First-principles data

According to r2SCAN+rVV10, the reaction SiH2(g) → SiH2* (addition to dangling bonds; the Si atom bridges the two sites) at the two atoms of one dimer (bare Ge and bare Ge) on clean Si(001)-2×1 (2.36 nm² cell) has a shorter of the two new Si-Ge bond distances in the product of 2.34 Å and a d(Si–Ge) in the product (longer of the two new bonds) of 2.36 Å. According to r2SCAN+rVV10, the reaction Si3H8(g) + H* → SiH3* + Si2H6(g) (exchange with a surface group; the two bonds swap partners) at a surface Ge atom on hydrogen-covered germanium (110) surface (in-plane supercell area 1.36 nm²) has a d_Si-Ge (new bond, final state) of 2.38 Å.